| Formula | Symmetry | Case | Functional | Result |
|---|---|---|---|---|
| IrHg3Cu8Si4Te8Se8 | C2, no. 5 | - | r2SCAN+rVV10 | volume 24.3 Å³/atom |
| Ti3MoC3 | Cmcm | interstitial B | DFT (r2SCAN) | binding energy of one added B atom 0.67 eV; volume that one added B atom takes up 5.8 Å³; change of the cell's net moment with one B atom added 0.00 μB |